MgZnAl4O8 in Cm, +1.5% biaxial strain in the (001) plane
functional: rigid-ion Morse (force field)
energy relative to the unstrained structure: 2.572 meV per atom
average of the two in-plane principal stresses (tension taken as positive): 2.871 GPa

ordered PtSn0.5Si0.5 in #31, +2% biaxial strain in the (001) plane
functional: PBEsol
remark: doubtful
energy relative to the unstrained structure: 8.739 meV per atom

Y2MnCoO6 in #187, +2% biaxial strain in the (11-20) plane
functional: SevenNet-l3i5 (machine-learned potential)
remark: not the ground state
energy relative to the unstrained structure: 2.844 meV per atom
average of the two in-plane principal stresses (tension taken as positive): 3.189 GPa

PbZrBr6, sheet, +3% biaxial strain in its plane
functional: r2SCAN
energy relative to the unstrained structure: 5.208 meV per atom
mean normal membrane stress (tension positive): 0.494 N/m